Sr4PdBi2Sb2 [C2/m]
functional: r²SCAN+rVV10
ε″ (interband, 3 eV): 11
ε″ (interband, 5 eV): 6.0

monoclinic CoBa2Si2O7
functional: r²SCAN+U shifted to the HSE06 gap
threshold energy for direct absorption of 1 per micrometer: 4.80 eV
calculated onset–gap separation (E_onset − E_gap): 0.06 eV
threshold energy for direct absorption of 10 per micrometer: 6.55 eV
optical absorption coefficient for vertical transitions at a wavelength of 589 nm: 0.00 per μm
ideal solar cell efficiency for a 0.5 μm thick absorber with direct absorption only: 0.0 %

Mg6CoTe2 [P-62m]
functional: DFT-r2SCAN
volume: 22.3 Å3/atom

Ni6Si2B [P-62m]
functional: DFT-r2SCAN
n(Ni 3d) per atom summed over filled states: 8.9
mean energy of the filled nickel 3d states measured from the Fermi level: -2.21 eV
n(Si 3p) per atom summed over filled states: 3.1
mean energy of the filled silicon 3p states measured from the Fermi level: -4.96 eV
n(B 2p) per atom summed over filled states: 2.8
mean energy of the filled boron 2p states measured from the Fermi level: -4.69 eV

PdAu6In [Amm2]
functional: DFT-r2SCAN
bare Drude plasma energy: 6.79 eV
smallest eigenvalue of the unscreened plasma frequency tensor: 5.93 eV
−ε1/ε2 at 633 nm: 1.1
solar absorptance of an opaque sample: 27 %
visible light transmittance of a 10 nm film: 35 %
spectral width of the hyperbolic regime: 0.00 eV

Cu9La2Ca [R-3m]
functional: DFT-r2SCAN
product of resistivity and electron mean free path along the least favourable axis: 33.2 ×10⁻¹⁶ Ω m²

UPtCsO6 [Imma]
functional: DFT-r2SCAN
volume-specific absorption cross-section σ_abs/V of a small sphere in H₂O (400–700 nm): 5.4 μm²/μm³
volume-specific absorption cross-section σ_abs/V of a small sphere in H₂O (700–1350 nm): 4.6 μm²/μm³

Rh2NiSr4C5 [C2/m]
functional: DFT-r2SCAN
ε″ (interband, 0.5 eV): 12
ε″ (interband, 0.75 eV): 18
ε″ (interband, 1 eV): 18
ε″ (interband, 1.25 eV): 11
ε″ (interband, 1.5 eV): 10
ε″ (interband, 2 eV): 6.5

Ba2Pt3CuSb4 [P-4m2]
functional: DFT-r2SCAN
barium 5d density of states at the Fermi energy per eV per barium atom: 0.37
platinum 5d density of states at the Fermi energy per eV per platinum atom: 0.38
copper 3d density of states at the Fermi energy per eV per copper atom: 0.14
antimony 5s density of states at the Fermi energy per eV per antimony atom: 0.061
antimony 5p density of states at the Fermi energy per eV per antimony atom: 0.51

C7H9NO2 [P-1]
functional: r²SCAN+rVV10
second-order elastic constant C45: -2.7 GPa
second-order elastic constant C46: -1.2 GPa
second-order elastic constant C56: -0.7 GPa

SnRbCsTe2Se [C2/m]
functional: r²SCAN+rVV10
dNN(Sn–Se): 2.48 angstrom
dNN(Sn–Te): 2.69 angstrom
dNN(Rb–Se): 3.44 angstrom
dNN(Cs–Se): 3.64 angstrom

AgZr4Hf [P4/mmm]
functional: DFT-r2SCAN
R(450 nm): 54 %
R(550 nm): 59 %
R(633 nm): 62 %
R(650 nm): 62 %